First-principles data

crystal & case & method & remark & result \\
\hline
the aqueous cleavage of the Si-O bond of Si(OH)3-OCH3 (a cluster model of deposited SiO2) by water (helped by H3PO4) & 3 further explicit waters, etchant at 1 mol/L, associative path & r2SCAN-D4/SMD//B3LYP-D4 & this method missed its lab check & overall free-energy barrier ΔG‡ (25 °C, largest climb from the reactants or any earlier minimum) 57.1 kJ mol⁻¹; log10 of the per-bond transition state theory rate in s⁻¹ at 25 °C in 1 M etchant 2.8 \\
the aqueous cleavage of the Si-Ge bond of Si(GeH3)(OH)2-GeH3 (a cluster model of SiGe) by water & 1 further explicit water, in pure water, direct path with no adduct & ωB97M-V/C-PCM//B3LYP-D4 & this method missed its lab check; ωB97M-V's barriers for Ge and SiGe are far above those from measured etch rates & overall free-energy barrier ΔG‡ (25 °C, largest climb from the reactants or any earlier minimum) 93.7 kJ mol⁻¹; log10 of the pseudo-first-order Eyring rate constant per bond in s⁻¹ at 25 °C in pure water -3.6 \\
the aqueous cleavage of the Si-N bond of Si(OSi(OH)3)(OH)2-NHSiH3 (a cluster model of nitride with silica on it) by water (helped by NH3) & 3 further explicit waters, etchant at 1 mol/L, associative path & PBE0-D3(BJ)/SMD//B3LYP-D4 & this method missed its lab check; ωB97M-V's Si-N barriers are far below those from measured etch rates & overall free-energy barrier ΔG‡ (25 °C, largest climb from the reactants or any earlier minimum) 49.0 kJ mol⁻¹; log10 of the per-bond transition state theory rate in s⁻¹ at 25 °C in 1 M etchant 4.2 \\
Si–Si bond cleavage in the silicon cluster model SiH(SiH$_3$)(OH)-SiH$_3$ by HF and H$_3$O⁺ in aqueous solution & microsolvated by 3 additional H2O, c(preassociated etchant) = 1 mol/L, competing associative path, not the lowest path found & DLPNO-CCSD(T)/CBS//B3LYP-D4 plus ωB97M-V/SMD solvation & this method missed its lab check & overall free-energy barrier ΔG‡ (25 °C, largest climb from the reactants or any earlier minimum) 122.9 kJ mol⁻¹ \\
aqueous cleavage of the Ge-Ge bond of Ge(OGeH3)2(GeH3)-GeH3 (a cluster model of germanium under its native oxide) by F⁻ & adduct-free direct pathway, 1 M etchant, 3 added explicit waters & ωB97M-V/SMD//B3LYP-D4 & this method missed its lab check; ωB97M-V's barriers for Ge and SiGe are far above those from measured etch rates & overall free-energy barrier ΔG‡ (25 °C, largest climb from the reactants or any earlier minimum) 117.9 kJ mol⁻¹; log10 of the per-bond transition state theory rate in s⁻¹ at 25 °C in 1 M etchant -7.9; log10 of the bimolecular Eyring rate constant per bond (L mol⁻¹ s⁻¹, 25 °C, dilute limit) -7.9 \\
aqueous Si-O scission with H$_3$PO$_4$ as the etching species (Si(OH)$_3$-OSiH$_3$ cluster for SiO$_2$) & microsolvated by 2 extra waters, 1 mol/L etchant, associative route & ωB97M-V/C-PCM//B3LYP-D4 & this method missed its lab check & overall free-energy barrier ΔG‡ (25 °C, largest climb from the reactants or any earlier minimum) 70.4 kJ mol⁻¹; log10 of the per-bond transition state theory rate in s⁻¹ at 25 °C in 1 M etchant 0.5 \\
aqueous cleavage of the Si-Ge bond of Si(OH)2-Ge on an edge of a ten-atom cage cut from silicon and capped with H, as on a (100) face, with Si elsewhere (a cluster model of SiGe) by HF2⁻ & microsolvated by 3 extra waters, 1 mol/L etchant, associative route & ωB97M-V/SMD//B3LYP-D4 & this method missed its lab check; ωB97M-V's barriers for Ge and SiGe are far above those from measured etch rates & overall free-energy barrier ΔG‡ (25 °C, largest climb from the reactants or any earlier minimum) 39.1 kJ mol⁻¹; log10 of the per-bond transition state theory rate in s⁻¹ at 25 °C in 1 M etchant 5.9; log10 of the bimolecular Eyring rate constant per bond (L mol⁻¹ s⁻¹, 25 °C, dilute limit) 5.9 \\
aqueous oxidation of the Si-H bond of Si(OH)-H on an edge of a ten-atom cage cut from silicon and capped with H, as on a (100) face (a cluster model of silicon) by H2O2 with F⁻ & 3 more explicit waters, c(etchant) = 1 mol/L, etchant preassembled, oxidation in multiple steps & ωB97M-V/SMD//B3LYP-D4 & this method missed its lab check & overall free-energy barrier ΔG‡ (25 °C, largest climb from the reactants or any earlier minimum) 93.3 kJ mol⁻¹; log10 of the reaction rate per bond in 1/s from the Eyring equation at 25 °C with the preassociated etchant complex at 1 M -3.6 \\
aluminum silicate model compound SiF$_3$-OAl(OH)$_2$(H$_2$O) undergoing Si–O cleavage by HF$_2$⁻ in aqueous medium & +3 explicit H2O, 1 M etchant, associative route, 2nd alternative to the lowest route found & LC-ωPBE-D3(BJ)/SMD//B3LYP-D4 & this method missed its lab check; the metal has fewer neighbors than in many solids, so may react far more easily than its film; the metal may hold too few waters; forms with a further bridge, which can be much lower, were left out & overall free-energy barrier ΔG‡ (25 °C, largest climb from the reactants or any earlier minimum) 52.4 kJ mol⁻¹ \\
H$_2$F$_3$⁻ attack on Si(OH)F$_2$-OH in aqueous solution with Si–O bond cleavage & microsolvated by 3 extra waters, 1 mol/L etchant, associative route & ωB97M-V/C-PCM//B3LYP-D4 & this method missed its lab check & overall free-energy barrier ΔG‡ (25 °C, largest climb from the reactants or any earlier minimum) 33.9 kJ mol⁻¹; log10 of the per-bond transition state theory rate in s⁻¹ at 25 °C in 1 M etchant 6.9 \\
Si-C bond-breaking step in the wet etch of Si(OH)$_2$F-CH$_3$ (low-k organosilicate glass cluster model) by aqueous F⁻ with NH$_4$⁺ & explicit solvation by 3 extra waters, 1 molar etchant in preassociated form, associative channel & ωB97M-V/SMD//B3LYP-D4 & this method missed its lab check & overall free-energy barrier ΔG‡ (25 °C, largest climb from the reactants or any earlier minimum) 169.0 kJ mol⁻¹; log10 of the reaction rate per bond in 1/s from the Eyring equation at 25 °C with the preassociated etchant complex at 1 M -16.8 \\
Si-C bond breaking by HF in the water-solvated Si(OH)$_3$-CH$_3$ cluster model of a low-permittivity organosilicate & 6 further explicit waters, etchant at 1 mol/L, a second alternative to the lowest path found, dissociative path & ωB97M-V/C-PCM//B3LYP-D4 & this method missed its lab check; rough, as a constrained structure stands in for a saddle & overall free-energy barrier ΔG‡ (25 °C, largest climb from the reactants or any earlier minimum) 183.0 kJ mol⁻¹ \\
Ge(GeH$_3$)$_2$(OH)-GeH$_3$ + H$_2$O$_2$ reaction in water (Ge–Ge bond oxidation, Ge cluster model) & microsolvated by 3 additional H2O, etchant at 1 M, multistep oxidative route, not the lowest identified & ωB97M-V/C-PCM//B3LYP-D4 & this method missed its lab check; ωB97M-V's barriers for Ge and SiGe are far above those from measured etch rates & overall free-energy barrier ΔG‡ (25 °C, largest climb from the reactants or any earlier minimum) 156.7 kJ mol⁻¹ \\
the aqueous cleavage of the Hf-O bond of Hf(OSiH3)2(OH)-OSiH3 (a cluster model of a silicate of Hf) by HCl & 3 further explicit waters, etchant at 1 mol/L, its parts already together, a path on which the metal first binds the new group & ωB97M-V/C-PCM//B3LYP-D4 & this method missed its lab check; the metal has fewer neighbors than in many solids, so may react far more easily than its film; the metal may hold too few waters; ωB97M-V's barriers on metals are below measured ones; forms with a further bridge, which can be much lower, were left out & overall free-energy barrier ΔG‡ (25 °C, largest climb from the reactants or any earlier minimum) 60.2 kJ mol⁻¹; log10 of the reaction rate per bond in 1/s from the Eyring equation at 25 °C with the preassociated etchant complex at 1 M 2.2 \\
Ge–Si scission in SiGe by F⁻(aq) with NH$_4$⁺(aq) (cluster model: GeH$_3$-SiH$_3$) & with 3 extra waters treated explicitly, 1 mol L⁻¹ preassembled etchant, direct pathway involving no adduct & LC-ωPBE-D3(BJ)/SMD//B3LYP-D4 & this method missed its lab check; rough, as its top isn't a saddle; ωB97M-V's barriers for Ge and SiGe are far above those from measured etch rates & overall free-energy barrier ΔG‡ (25 °C, largest climb from the reactants or any earlier minimum) 181.0 kJ mol⁻¹; log10 of the reaction rate per bond in 1/s from the Eyring equation at 25 °C with the preassociated etchant complex at 1 M -18.9 \\
wet-etch step in which aqueous OH⁻ breaks the Si-H bond of the silicon model cluster Si(SiH$_3$)$_3$-H & 1 explicit waters beyond the reactants, c(etchant) = 1 mol/L, associative & ωB97M-V/C-PCM//B3LYP-D4 & this method missed its lab check; with so few waters the barrier may be far off & overall free-energy barrier ΔG‡ (25 °C, largest climb from the reactants or any earlier minimum) 45.6 kJ mol⁻¹; log10 of the per-bond transition state theory rate in s⁻¹ at 25 °C in 1 M etchant 4.8 \\
the aqueous cleavage of the Si-Si bond of SiH3-SiH3 (a cluster model of silicon) by HF & no further explicit waters, etchant at 1 mol/L, direct path with no adduct & ωB97M-V/SMD//B3LYP-D4 & this method missed its lab check & overall free-energy barrier ΔG‡ (25 °C, largest climb from the reactants or any earlier minimum) 186.9 kJ mol⁻¹; log10 of the per-bond transition state theory rate in s⁻¹ at 25 °C in 1 M etchant -19.9; log10 of the bimolecular Eyring rate constant per bond (L mol⁻¹ s⁻¹, 25 °C, dilute limit) -19.9 \\
the aqueous cleavage of the Si-N bond of Si(NH2)2(OH)-NHSiH3 (a cluster model of silicon nitride) by water & 4 further explicit waters, in pure water, associative path & ωB97M-V/SMD//B3LYP-D4 & this method missed its lab check; ωB97M-V's Si-N barriers are far below those from measured etch rates & overall free-energy barrier ΔG‡ (25 °C, largest climb from the reactants or any earlier minimum) 58.3 kJ mol⁻¹; log10 of the pseudo-first-order Eyring rate constant per bond in s⁻¹ at 25 °C in pure water 2.6 \\
Si-N bond breaking by H2O (aqueous, Si3N4 cluster model SiF$_3$-NHSiH$_3$) & neat H₂O, associative path, 2 added explicit H₂O & r2SCAN-D4/SMD//B3LYP-D4 & this method missed its lab check; ωB97M-V's Si-N barriers are far below those from measured etch rates & overall free-energy barrier ΔG‡ (25 °C, largest climb from the reactants or any earlier minimum) 37.6 kJ mol⁻¹; log10 of the pseudo-first-order Eyring rate constant per bond in s⁻¹ at 25 °C in pure water 6.2 \\
aqueous-phase Ge-O bond scission by HF in the SiGe oxide model cluster Ge(OH)$_3$-OSiH$_3$ & no added explicit water, 1 mol L⁻¹ etchant, alternative associative mechanism to the lowest-lying path found & r2SCAN-D4/SMD//B3LYP-D4 & this method missed its lab check & overall free-energy barrier ΔG‡ (25 °C, largest climb from the reactants or any earlier minimum) 75.0 kJ mol⁻¹ \\
the aqueous oxidation of the Si-H bond of Si(SiH3)2(OH)-H (a cluster model of silicon) by ClO⁻ & 3 further explicit waters, etchant at 1 mol/L, multistep oxidation & DLPNO-CCSD(T)/CBS//B3LYP-D4 plus ωB97M-V/SMD solvation & this method missed its lab check; only the oxidant's O transfer was searched, and its Cl transfer may be much faster & overall free-energy barrier ΔG‡ (25 °C, largest climb from the reactants or any earlier minimum) 65.6 kJ mol⁻¹; log10 of the per-bond transition state theory rate in s⁻¹ at 25 °C in 1 M etchant 1.3 \\
aqueous Ti-O scission with HCl as the etching species (Ti(OH)$_2$F-OTi(OH)$_3$ cluster for TiO$_2$) & 3 additional explicit water molecules, 1 M pre-associated etchant, alternative to the lowest pathway found, incoming group binds to the metal first & PBE0-D3(BJ)/SMD//B3LYP-D4 & this method missed its lab check; the metal has fewer neighbors than in many solids, so may react far more easily than its film; the metal may hold too few waters; ωB97M-V's barriers on metals are below measured ones; forms with a further bridge, which can be much lower, were left out & overall free-energy barrier ΔG‡ (25 °C, largest climb from the reactants or any earlier minimum) 50.1 kJ mol⁻¹ \\
wet-etch step in which aqueous F⁻ breaks the Ge-O bond of the GeO$_2$ cluster model Ge(OH)$_3$-OGe(OH)$_3$ & no added explicit water, 1 mol L⁻¹ etchant, associative reaction path & PBE0-D3(BJ)/SMD//B3LYP-D4 & this method missed its lab check; the vibrations don't confirm a saddle; with so few waters the barrier may be far off & overall free-energy barrier ΔG‡ (25 °C, largest climb from the reactants or any earlier minimum) 54.6 kJ mol⁻¹; log10 of the per-bond transition state theory rate in s⁻¹ at 25 °C in 1 M etchant 3.2 \\
aqueous Si-N bond cleavage of SiF$_2$-NH in the SiF$_2$NH(SiH$_2$NH)$_3$ ring (silicon nitride cluster model) by HF with H$_3$O⁺ & explicit solvation by 3 extra waters, 1 molar etchant in preassociated form, associative channel & PBE0-D3(BJ)/SMD//B3LYP-D4 & this method missed its lab check; another path, with a much lower barrier, may be taken instead; ωB97M-V's Si-N barriers are far below those from measured etch rates & overall free-energy barrier ΔG‡ (25 °C, largest climb from the reactants or any earlier minimum) 35.7 kJ mol⁻¹; log10 of the reaction rate per bond in 1/s from the Eyring equation at 25 °C with the preassociated etchant complex at 1 M 6.5 \\